r2SCAN gives Ag2SeTe2 (C2/m) (under biaxial strain of -1.5% in the (001) plane) (remark: doubtful) an energy relative to the unstrained cell of 1.780 meV/atom.

SevenNet-l3i5 (machine-learned potential) gives NbRu3O8 (C2/m) (+2% biaxial strain in the (001) plane, other dimensions held) an energy relative to the unstrained cell of 14.90 meV/atom and a mean in-plane stress, positive in tension of 10.28 GPa.

r2SCAN predicts that ordered Mg0.2Zn0.8O (Immm) (+2% biaxial strain in (001), no Poisson relaxation) has an energy relative to the unstrained cell of 10.19 meV/atom and a mean in-plane stress, positive in tension of 8.088 GPa.

PBEsol gives O7PbTi3 (P2_1/m) ([010] axis strained uniaxially by +1.5%) an energy relative to the unstrained cell of 1.778 meV/atom and a uniaxial stress, positive in tension of 3.252 GPa.

SevenNet-l3i5 (machine-learned potential) predicts that ordered Si0.5Ge0.375Sn0.125 (Pmm2) (+4.5% biaxial strain in (010), no Poisson relaxation) has an energy relative to the unstrained cell of 37.22 meV/atom and a mean in-plane stress, positive in tension of 5.087 GPa.

Stillinger-Weber (force field) predicts that Hg5Se5TeZn (P3) (under biaxial strain of +2% in the (0001) plane) has an energy relative to the unstrained cell of 6.140 meV/atom and a mean in-plane stress, positive in tension of 1.729 GPa.

rigid-ion Morse (force field) predicts that ilmenite-type MnGeO3 (R-3) (-1% biaxial strain in the (0001) plane) has an energy relative to the unstrained cell of 2.863 meV/atom and a mean in-plane stress, positive in tension of -4.410 GPa.

rMS-RPBEl predicts that GaMn2Ta (P4/mmm) (+3.6% biaxial strain in (001), no Poisson relaxation) (remark: doubtful) has an energy relative to the unstrained cell of 53.58 meV/atom and a mean in-plane stress, positive in tension of 3.088 GPa.

PET-OMat-S (machine-learned potential) predicts that As3InTi4 (P6_3/mmc) (+3% biaxial strain in (11-20), no Poisson relaxation) has an energy relative to the unstrained cell of 21.39 meV/atom and a mean in-plane stress, positive in tension of 5.770 GPa.

HSE06 gives SnTi2 (P6_3/mmc) ([11-20] axis strained uniaxially by -1.5%) an energy relative to the unstrained cell of 2.490 meV/atom and a uniaxial stress, positive in tension of -2.919 GPa.

r2SCAN gives ordered Mg0.25Cd0.75Se (C2/m) ([100] axis strained uniaxially by +3%) an energy relative to the unstrained cell of 5.342 meV/atom and a uniaxial stress, positive in tension of 2.666 GPa.

MACE-MPA-0 (machine-learned potential) predicts that Ni2Si2Zr (I4/mmm) (+4.5% shear deformation between [100] and [001]) has an energy relative to the unstrained cell of 8.726 meV/atom and a shear stress of 4.484 GPa.

r2SCAN predicts that AuCuGa2La (P4/nmm) (under biaxial strain of +1% in the (001) plane) (remark: doubtful) has an energy relative to the unstrained cell of 1.760 meV/atom.

PET-OMat-S (machine-learned potential) predicts that Mo2AlN (P63/mmc) (+2% biaxial strain in the (11-20) plane, other dimensions held) has an energy relative to the unstrained cell of 15.07 meV/atom and a mean in-plane stress, positive in tension of 8.980 GPa.

SOGGA11 predicts that ordered Ca3Sn0.5Si0.5O (P4/mmm) (+2.4% biaxial strain in (110), no Poisson relaxation) has an energy relative to the unstrained cell of 7.141 meV/atom and a mean in-plane stress, positive in tension of 2.292 GPa.

MACE-MPA-0 (machine-learned potential) predicts that GeN4SiZr (Imma) (+1% biaxial strain in (001), no Poisson relaxation) has an energy relative to the unstrained cell of 3.262 meV/atom and a mean in-plane stress, positive in tension of 4.649 GPa.

MACE-MPA-0 (machine-learned potential) gives ordered Zr0.5Ti0.5Ir2Cu (P4/mmm) (under biaxial strain of +2% in the (100) plane) an energy relative to the unstrained cell of 11.91 meV/atom and a mean in-plane stress, positive in tension of 6.192 GPa.

MACE-MPA-0 (machine-learned potential) gives Mn3NiPt4 (Cmmm) ([100] axis strained uniaxially by +1.2%) an energy relative to the unstrained cell of 0.659 meV/atom and a uniaxial stress, positive in tension of 1.183 GPa.

rigid-ion Morse (force field) predicts that cubic strontium titanium trioxide (Pm-3m) (+3% shear deformation between [001] and [110]) has an energy relative to the unstrained cell of 4.270 meV/atom and a shear stress of 3.779 GPa.

MACE-MPA-0 (machine-learned potential) predicts that CoMn (Pm-3m) ([001] axis strained uniaxially by +1.5%) has an energy relative to the unstrained cell of 1.438 meV/atom and a uniaxial stress, positive in tension of 2.516 GPa.

MACE-MPA-0+D3(BJ) (machine-learned potential) predicts that wurtzite-stannite CZGeS (Pmn2_1) ([010] axis strained uniaxially by +0.8%) has an energy relative to the unstrained cell of 0.300 meV/atom and a uniaxial stress, positive in tension of 0.657 GPa.

PBEsol gives ordered PdTe0.5Se0.5S (P1) (+1% biaxial strain in (001), no Poisson relaxation) an energy relative to the unstrained cell of 2.435 meV/atom and a mean in-plane stress, positive in tension of 1.902 GPa.

PBEsol gives Ge2MoZr2 (P4/mbm) (under biaxial strain of +1% in the (100) plane) an energy relative to the unstrained cell of 2.387 meV/atom and a mean in-plane stress, positive in tension of 2.248 GPa.

MACE-MPA-0 (machine-learned potential) predicts that MgMnNb6 (Pm-3) ([111] axis strained uniaxially by -2.4%) has an energy relative to the unstrained cell of 4.136 meV/atom and a uniaxial stress, positive in tension of -2.985 GPa.

PET-OMAD-S (machine-learned potential) predicts that NiSbSn (R-3m) (under biaxial strain of -0.5% in the (0001) plane) has an energy relative to the unstrained cell of 0.203 meV/atom and a mean in-plane stress, positive in tension of -0.323 GPa.

SCAN+rVV10 gives NaSbSr (P6_3/mmc) ([1-100] axis strained uniaxially by +0.5%) an energy relative to the unstrained cell of 0.039 meV/atom and a uniaxial stress, positive in tension of 0.102 GPa.

SevenNet-l3i5 (machine-learned potential) gives MoPt2 (Immm) (under biaxial strain of -2% in the (010) plane) an energy relative to the unstrained cell of 9.713 meV/atom and a mean in-plane stress, positive in tension of -5.233 GPa.

LAK gives Ca2SnO4 (dicalcium stannate) (Pbam) (under biaxial strain of +1.5% in the (010) plane) an energy relative to the unstrained cell of 3.474 meV/atom and a mean in-plane stress, positive in tension of 3.226 GPa.

r2SCAN gives Pb8S5SeTe2 (P2/m) (+1.5% uniaxial strain along [001]) an energy relative to the unstrained cell of 0.997 meV/atom and a uniaxial stress, positive in tension of 0.769 GPa.

N12 predicts that GeO8Zr3 (I-42m) (+2.4% shear deformation between [001] and [110]) has an energy relative to the unstrained cell of 0.513 meV/atom and a shear stress of 0.649 GPa.

PET-OMat-S+D3(BJ) (machine-learned potential) gives Ba2O9PbZr3 (C2) (under biaxial strain of +2.4% in the (100) plane) an energy relative to the unstrained cell of 13.15 meV/atom and a mean in-plane stress, positive in tension of 5.610 GPa.

EAM (force field) predicts that AlMo5 (Cmmm) (under biaxial strain of +1.5% in the (010) plane) has an energy relative to the unstrained cell of 7.779 meV/atom and a mean in-plane stress, positive in tension of 5.115 GPa.